Computed values

a-Hf0.7Nb0.3O1.84N0.2 on a GaN substrate | dielectric-dependent PBE0 (remark: a learned potential made the glass) | calculated dielectric film band gap (Eg) 4.745 eV
a-Ti0.7Zr0.3O2 on a GaN substrate | dielectric-dependent PBE0 (remark: a learned potential made the glass) | calculated dielectric film band gap (Eg) 4.609 eV
a-B2Ti2O7 on a GaN substrate | dielectric-dependent PBE0 (remark: a learned potential made the glass) | calculated dielectric film band gap (Eg) 6.172 eV
a-Mg0.8Ta0.2O1.3 on a GaN substrate | dielectric-dependent PBE0 (remark: a learned potential made the glass) | calculated dielectric film band gap (Eg) 6.140 eV